rev-vdW-DF2 on r2SCAN+rVV10 geometries gives one Ni atom on free-standing pristine monolayer 1H-WS2 (remark: the same calculation in r2SCAN+rVV10 missed its lab check) a binding energy (at its deepest site, against the free atom, positive if bound) of 3.16 eV and an energy relative to the free atom (at the transition state for passing through) of 0.71 eV.
HSE06+rVV10 on r2SCAN+rVV10 geometries predicts that single Sn atom on freestanding pristine monolayer 1T-TiS2 (remark: the same calculation in r2SCAN+rVV10 missed its lab check) has a binding energy (at its deepest site, against the free atom, positive if bound) of 3.15 eV and an energy relative to the free atom (at the transition state for passing through) of 1.08 eV.
RPBE on r2SCAN+rVV10 geometries gives single Rh atom on freestanding pristine monolayer 1T-HfS2 (remark: the same calculation in r2SCAN+rVV10 missed its lab check) a binding energy (at its deepest site, against the free atom, positive if bound) of 3.62 eV and an energy relative to the free atom (at the transition state for passing through) of -1.21 eV.
r2SCAN+rVV10 gives one Rh atom on free-standing pristine monolayer h-BN, at 4% biaxial tension (remark: this method missed its lab check) a binding energy (at its deepest site, against the free atom, positive if bound) of 1.31 eV, an energy relative to the free atom (at the transition state for passing through) of 3.50 eV, an energy relative to bulk Rh (at its deepest site) of 4.48 eV and an energy relative to bulk Rh (at the transition state for passing through) of 9.29 eV.
HSE06+rVV10 on r2SCAN+rVV10 geometries predicts that In single atom on defective free-standing graphene with one C vacancy (remark: the same calculation in r2SCAN+rVV10 missed its lab check) has a binding energy (at its deepest site, against the free atom, positive if bound) of 2.68 eV, an energy relative to the free atom (at the transition state for passing through) of 1.06 eV, an energy relative to an adatom on the pristine sheet (at its deepest site) of -1.74 eV and an energy relative to an adatom on the pristine sheet (at the transition state for passing through) of 2.00 eV.
RPBE on rescaled r2SCAN geometries predicts that the In-Rh pair (In on Cu's site and Rh on Cu's site) in Cu (copper) [Fm-3m] (108-site cell, d_pair = 3.55 Å, site-to-site distance 3.57 Å, 4 host neighbors in common) (remark: the same calculation in r2SCAN missed its lab check on indium's pairs in Cu and Ag) has a binding energy (positive if they attract) of 0.058 eV.
rev-vdW-DF2 on r2SCAN+rVV10 geometries predicts that single Al adatom on suspended graphene with a 555-777 divacancy (3 pentagons, 3 heptagons) (remark: the same calculation in r2SCAN+rVV10 missed its lab check) has a binding energy (at its deepest site, against the free atom, positive if bound) of 2.53 eV, an energy relative to the free atom (at the transition state for passing through) of 1.80 eV, an energy relative to an adatom on the pristine sheet (at its deepest site) of -1.39 eV and an energy relative to an adatom on the pristine sheet (at the transition state for passing through) of 2.94 eV.
RPBE on rescaled r2SCAN geometries predicts that the Al-C pair (Al on Rh's site and interstitial C) in Rh (rhodium) [Fm-3m] (108-site supercell, pair separation 4.27 Å, 1 common host neighbor, C coordinated by 6 Rh) (remark: not checked against measurements) has a binding energy (positive if they attract) of 0.040 eV.
r2SCAN+rVV10 gives one manganese atom on an unsupported, defect-free monolayer of 1H-WS2 (remark: this method missed its lab check) a binding energy (at its deepest site, against the free atom, positive if bound) of 0.63 eV, an energy relative to the free atom (at the transition state for passing through) of 2.08 eV, an energy relative to bulk Mn (at its deepest site) of 2.83 eV and an energy relative to bulk Mn (at the transition state for passing through) of 5.53 eV.
r2SCAN gives the O-S pair (interstitial O and S off-centre on a vacant Al site) in Al [Fm-3m] (108-site supercell, 4.99 Å apart, sharing no host neighbours, O beside 4 Al, S beside 5 Al) (remark: not checked against measurements; may include binding to the vacancy beside S; may not be converged with the k-mesh) a binding energy (positive if they attract) of 0.074 eV.
rev-vdW-DF2 on r2SCAN+rVV10 geometries gives one In atom on free-standing pristine monolayer 1H-MoS2 (remark: the same calculation in r2SCAN+rVV10 missed its lab check) a binding energy (at its deepest site, against the free atom, positive if bound) of 1.27 eV and an energy relative to the free atom (at the transition state for passing through) of 5.68 eV.
rev-vdW-DF2 on r2SCAN+rVV10 geometries gives one Ir adatom on free-standing monolayer 1H-MoS2 with one Mo replaced by Nb (remark: the same calculation in r2SCAN+rVV10 missed its lab check) a binding energy (at its deepest site, against the free atom, positive if bound) of 4.22 eV, an energy relative to the free atom (at the transition state for passing through) of -1.24 eV, an energy relative to an adatom on the pristine sheet (at its deepest site) of -0.76 eV and an energy relative to an adatom on the pristine sheet (at the transition state for passing through) of 2.22 eV.
PBEsol on rescaled r2SCAN geometries gives the Ti-O pair (Ti on Mo's site and interstitial O) in Mo (molybdenum) [Im-3m] (cell with 108 lattice sites, defect–defect distance 3.53 Å, 2 bridging host atoms, O 6-fold coordinated to Mo) (remark: not checked against measurements) a binding energy (positive if they attract) of 0.057 eV.
RPBE on r2SCAN+rVV10 geometries gives isolated Ag atom on substrate-free 1H-WS2 single layer with a same-side S vacancy pair on nearest-neighbour sites of the upper face (remark: the same calculation in r2SCAN+rVV10 missed its lab check) a binding energy (at its deepest site, against the free atom, positive if bound) of 1.31 eV, an energy relative to the free atom (at the transition state for passing through) of 5.04 eV, an energy relative to an adatom on the pristine sheet (at its deepest site) of -1.28 eV and an energy relative to an adatom on the pristine sheet (at the transition state for passing through) of 5.07 eV.
rev-vdW-DF2 on r2SCAN+rVV10 geometries gives one Sr atom on free-standing nanoporous graphene with a pore made by removing one carbon hexagon, its 6 rim atoms replaced by O (remark: the same calculation in r2SCAN+rVV10 missed its lab check) a binding energy (at its deepest site, against the free atom, positive if bound) of 2.19 eV and an energy relative to an adatom on the pristine sheet (at its deepest site) of -1.26 eV.
HSE06+rVV10 on r2SCAN+rVV10 geometries predicts that single Al atom on freestanding pristine monolayer 1T-ZrS2 (remark: the same calculation in r2SCAN+rVV10 missed its lab check; may not be converged) has a binding energy (at its deepest site, against the free atom, positive if bound) of 2.23 eV and an energy relative to the free atom (at the transition state for passing through) of 0.46 eV.
rev-vdW-DF2 on r2SCAN+rVV10 geometries predicts that Fe on free-standing graphene with a 21.8° tilt GB (5-7 defects) (remark: the same calculation in r2SCAN+rVV10 missed its lab check) has a binding energy (at its deepest site, against the free atom, positive if bound) of 1.25 eV, an energy relative to the free atom (at the transition state for passing through) of 2.52 eV, an energy relative to an adatom on the pristine sheet (at its deepest site) of -0.71 eV and an energy relative to an adatom on the pristine sheet (at the transition state for passing through) of 3.06 eV.
rev-vdW-DF2 on r2SCAN+rVV10 geometries predicts that one Ru atom on free-standing monolayer 1H-MoS2 with O in place of both S atoms of one column (remark: the same calculation in r2SCAN+rVV10 missed its lab check; a site away from the opening is lower) has a binding energy (at its deepest site, against the free atom, positive if bound) of 2.79 eV and an energy relative to an adatom on the pristine sheet (at its deepest site) of 0.40 eV.
HSE06+rVV10 on r2SCAN+rVV10 geometries predicts that single Mg atom on a freestanding h-BN monolayer with a tetravacancy made by removing one nitrogen atom and its three nearest neighbours (remark: the same calculation in r2SCAN+rVV10 missed its lab check) has a binding energy (at its deepest site, against the free atom, positive if bound) of 6.03 eV and an energy relative to an adatom on the pristine sheet (at its deepest site) of -5.87 eV.
HSE06+rVV10 on r2SCAN+rVV10 geometries predicts that one Al adatom on free-standing monolayer 1H-MoS2 with one Mo replaced by Nb (remark: the same calculation in r2SCAN+rVV10 missed its lab check) has a binding energy (at its deepest site, against the free atom, positive if bound) of 3.72 eV, an energy relative to the free atom (at the transition state for passing through) of 1.00 eV, an energy relative to an adatom on the pristine sheet (at its deepest site) of -2.04 eV and an energy relative to an adatom on the pristine sheet (at the transition state for passing through) of 2.68 eV.
r2SCAN+rVV10 predicts that a lone Pt atom on free-standing graphene with a single C vacancy, strained by +2% biaxially (remark: this method missed its lab check) has a binding energy (at its deepest site, against the free atom, positive if bound) of 8.02 eV, an energy relative to the free atom (at the transition state for passing through) of -5.75 eV, an energy relative to bulk Pt (at its deepest site) of -1.91 eV, an energy relative to bulk Pt (at the transition state for passing through) of 0.36 eV, an energy relative to an adatom on the pristine sheet (at its deepest site) of -6.13 eV and an energy relative to an adatom on the pristine sheet (at the transition state for passing through) of -3.86 eV.
RPBE on rev-vdW-DF2 geometries predicts that one Ti atom on free-standing monolayer 1H-TaS2 with O in place of one S of the upper face (remark: the same calculation in r2SCAN+rVV10 missed its lab check) has a binding energy (at its deepest site, against the free atom, positive if bound) of 6.19 eV, an energy relative to the free atom (at the transition state for passing through) of -2.80 eV, an energy relative to an adatom on the pristine sheet (at its deepest site) of -0.40 eV and an energy relative to an adatom on the pristine sheet (at the transition state for passing through) of 2.99 eV.
HSE06+rVV10 on r2SCAN+rVV10 geometries gives a single Cd atom on free-standing graphene with an O-doped divacancy (4 rim C atoms replaced by O) (remark: the same calculation in r2SCAN+rVV10 missed its lab check) a binding energy (at its deepest site, against the free atom, positive if bound) of 0.17 eV, an energy relative to the free atom (at the transition state for passing through) of 2.92 eV, an energy relative to an adatom on the pristine sheet (at its deepest site) of 0.00 eV and an energy relative to an adatom on the pristine sheet (at the transition state for passing through) of 3.10 eV.
rev-vdW-DF2 on r2SCAN+rVV10 geometries predicts that one Mn atom on unsupported 1T-PtSe2 monolayer with one missing Pt atom (remark: the same calculation in r2SCAN+rVV10 missed its lab check; may not be converged; the atom pulls one of the sheet's from its place; a much deeper state that heals the lattice may be missing) has a binding energy (at its deepest site, against the free atom, positive if bound) of 7.01 eV and an energy relative to an adatom on the pristine sheet (at its deepest site) of -5.09 eV.